compound & symmetry & case & method & result \\
\hline
bulk 2H-tungsten disulfide & - & diffusion of interstitial Cu, q = +1 & HSE06 & ΔEm for migration in the (0 0 1) plane 0.38 eV \\
ordered TiGe0.5Si0.5 & P2_1/m, #11 & Ge vacancy hopping, path: the easiest & r2SCAN on a learned potential's paths & migration energy barrier 0.74 eV \\